r²SCAN+rVV10 run on Si(111) with every top Si atom bearing a single F, etch step (*Si)SiF3 + HF(g) → *SiH + SiF4(g) (HF breaking the last Si-Si back bond; once the site has reacted with 2 F2), cell area 1.15 nm² (remark: an adsorbed atom starts beneath the surface) finished: Si-F separation at the saddle point (bond formed in the reaction) = 1.93 Å, Si-H separation at the saddle point (bond formed in the reaction) = 1.98 Å, fluorine-hydrogen distance in the transition-state geometry, for the bond that breaks = 1.07 Å, Si-Si distance at the transition state, a bond that the reaction breaks = 2.73 Å, lower bound on ν‡, the imaginary frequency at the saddle point = 555 cm^-1
transition-state theory on optB88-vdW//r²SCAN+rVV10 run on bare Cu(111) surface, bis(ethylcyclopentadienyl)ruthenium adsorbed on a full inhibitor layer of aniline (bound by aniline → C6H6N* + ½ H2; 5.4 per nm²), less one molecule per cell,, supercell area of 1.48 nm² (remark: not checked against measurements; with estimated vibrations) finished: Arrhenius activation energy of molecular desorption at 250 °C = 0.78 eV, log10 of the first-order rate constant for molecular desorption in s⁻¹ at 150 °C = 8.9, log10 of the first-order rate constant for molecular desorption in s⁻¹ at 250 °C = 10.7, log10 of the first-order rate constant for molecular desorption in s⁻¹ at 350 °C = 11.9
r²SCAN+rVV10 run on near-interface Si dangling-bond defect (two Ge neighbors, one Si neighbor) in HfO2/SiO2/strained Si0.75Ge0.25(001) (lattice-matched in plane to Si), 0.6 Å into the Si0.75Ge0.25 from interface 4, the lower (001) face of Si0.75Ge0.25 against SiO2, total charge 0, reaction: Si• + HF → Si-F + H (remark: one path at one site in one model; the released atom ends up bonded, not free; not checked against measurements) finished: reaction energy (negative = exothermic) = -0.10 eV
optB86b-vdW run on 180°-twisted SnS2 bilayer with AbC AcB stacking, layers pressed together at 8 GPa, registry given from bottom to top, anions as capital letters (remark: not checked against measurements; sensitive to the choice of valence shells) finished: interlayer gap Δz between the interfacial atomic planes = 2.305 Å
HSE06 run on monoclinic HfO2(001)/amorphous SiO2 stack, O atom (bonded to 4 Hf at 2.07 to 2.79 Å; 1.9 Å from the defect's centre; 2.2 Å into the monoclinic HfO2 from the interface) at an O vacancy (charge +2; 1.5 Å into the monoclinic HfO2 from the interface) in a stack (remark: one small model of the interface) finished: ground-state IAO charge of O = -0.82 e
CCSD(T)//ωB97X-D3(BJ) run on the gas-phase dissociation BCl3(AsH3) → BCl2(AsH3) + Cl (remark: not checked against measurements) finished: bond dissociation energy (BDE) at 0 K = 4.61 eV
r²SCAN on PBEsol geometries run on amorphous W45N30O25 (a-W45N30O25), structure obtained by quenching the liquid (remark: not fully relaxed; a learned potential made the glass) finished: DOS at the Fermi level = 0.33 states/(eV atom)
transition-state theory on r²SCAN+rVV10 run on amorphous Si3N4, surface groups: 4.3 NH2/nm² + 4.3 NH/nm², reaction [C3H4F3S]* + MoO2Cl2 → Cl* + [C3H4F3S]MoO2Cl at a full inhibitor layer of CF3C2H4SH (bound by CF3C2H4SH + NH2* → C3H4SF3* + NH3; 3.4 per nm²), surface cell area 1.16 nm², p = 10 Pa (remark: not checked against measurements; from a constrained structure, not a true saddle; its edge-sharing tetrahedra may be unusually reactive; one patch of a glass that a learned potential made; the slab has a lower form; the true top may be higher; with estimated vibrations) finished: Arrhenius activation energy for reaction from the adsorbed state (400 °C) = 0.34 eV, log10 of the frequency factor for reaction of the adsorbed molecule in s⁻¹ at 400 °C = 12.4, log10 k_fwd (k_fwd in s⁻¹, adsorbed reactant) at 400 °C = 9.8, base-10 logarithm of the reverse rate coefficient in s⁻¹ at 400 °C = 9.5, decadic logarithm of the reaction probability per incident molecule at 400 °C = -3.6
HSE06 on r²SCAN+rVV10 geometries run on polar Pca2₁ Hf0.5Zr0.5O2 containing Pb on 3.12% of cation sites together with compensating O-site vacancies on 1.56% of O sites, fully relaxed at zero stress, one Zr16Hf15PbO63 special quasirandom structure, uniform switching path that exchanges the polar and spacer layers (remark: another path to the same state is lower) finished: computed band gap (at the transition state) = 4.46 eV
ωB97M-V//ωB97X-D3(BJ) run on gaseous AlMe2(acac), name: (acetylacetonato)dimethylaluminium (remark: not checked against measurements) finished: vertical ionisation energy (VIE) = 8.69 eV, ionization energy (adiabatic) = 8.05 eV, vertical electron affinity (VEA) = 0.23 eV, EA (adiabatic) = 0.65 eV, first VDE of the corresponding monoanion = 0.96 eV
PBE0-D3(BJ)//ωB97X-D3(BJ) run on gas-phase ion-pair formation e⁻ + Ru(allyl)(CO) → Ru(CO)⁺ + allyl⁻ + e⁻ (remark: not checked against measurements) finished: minimum energy thermochemically required for the reaction at 0 K = 10.00 eV
DD-PBE0 run on one N atom replacing one O atom in a-InGaZnO4 at a reduced density of 4.75 g/cm³, Fermi level at the conduction band edge, reference states ½N2 and ½O2, oxygen site with original nearest neighbors Zn (2.06 Å) and In (2.07, 2.09 Å) (remark: a learned potential made the glass; not checked against measurements, and a related check on crystals missed; a single hole may be bound too weakly; one site in one model) finished: ΔEf (charge 0) = 4.18 eV